Compound	Space group	Functional	Result
HgVCl3	P-1	r2SCAN+U+rVV10	average QTAIM charge of Hg 0.27 e; average QTAIM charge of V 1.68 e; average QTAIM charge of Cl -0.65 e
Sr2PdPtN	P4/mmm	r2SCAN meta-GGA	average QTAIM charge of Sr 1.40 e; average QTAIM charge of Pd -1.26 e; average QTAIM charge of Pt -0.26 e; average QTAIM charge of N -1.28 e
Y2ZnIn	Fm-3m	r2SCAN meta-GGA	average QTAIM charge of Y 1.45 e; average QTAIM charge of Zn -1.16 e; average QTAIM charge of In -1.74 e
Cr2Rh3Ir3	Pm	r2SCAN meta-GGA	average QTAIM charge of Cr 1.08 e; average QTAIM charge of Rh -0.22 e; average QTAIM charge of Ir -0.50 e
SrCu2Ga3	Cmcm	r2SCAN meta-GGA	average QTAIM charge of Sr 1.33 e; average QTAIM charge of Cu -0.30 e; average QTAIM charge of Ga -0.24 e
Ca5P9	Fdd2	r2SCAN meta-GGA	average QTAIM charge of Ca 1.45 e; average QTAIM charge of P -0.80 e
HgAuF5	P-1	r2SCAN+rVV10	average QTAIM charge of Hg 1.41 e; average QTAIM charge of Au 1.54 e; average QTAIM charge of F -0.59 e
CaMg2Pd2As2	R-3m	r2SCAN meta-GGA	average QTAIM charge of Ca 1.44 e; average QTAIM charge of Mg 1.60 e; average QTAIM charge of Pd -1.01 e; average QTAIM charge of As -1.30 e
Mg8Pd2In	C2/m	r2SCAN meta-GGA	average QTAIM charge of Mg 1.34 e; average QTAIM charge of Pd -3.94 e; average QTAIM charge of In -2.83 e
W2Cr	I4/mmm	r2SCAN meta-GGA	average QTAIM charge of W -0.15 e; average QTAIM charge of Cr 0.30 e
La5IrSi2	Pnma	r2SCAN meta-GGA	average QTAIM charge of La 1.21 e; average QTAIM charge of Ir -2.20 e; average QTAIM charge of Si -1.93 e
GaBr3 (gallium tribromide)	P21/c	r2SCAN+rVV10	average QTAIM charge of Ga 1.39 e; average QTAIM charge of Br -0.46 e